| compound | space group | case | observed | method | result |
|---|---|---|---|---|---|
| CuMn2Se4 | C2/m, no. 12 | - | - | GGA-PBEsol | average DOS within approximately ±0.2 eV of the Fermi level 0.712 states/eV per atom; spin polarization near the Fermi level -24.08 %; maximum local spin moment 2.978 Bohr magnetons |
| Ba2PtPdPb4 | Amm2, no. 38 | fixed Ba2PtPdSn4 cell | - | r²SCAN | average DOS within approximately ±0.2 eV of the Fermi level 0.385 states/eV per atom |
| technetium hexafluoride (TcF6) | R-3, no. 148 | - | - | rVV10 | average DOS within approximately ±0.2 eV of the Fermi level 1.748 states/eV per atom |
| UAs | P63/mmc | started as NiAs type | UAs (NaCl type, Fm-3m): ordered moment = 1.9 μB (for U, type f1 magnetic phase, neutron diffraction) | mTASK | average DOS within approximately ±0.2 eV of the Fermi level 1.248 states/eV per atom; ⟨vF⟩ 1.092 10⁵ m/s; spin polarization near the Fermi level 100 %; maximum local spin moment 2.841 Bohr magnetons |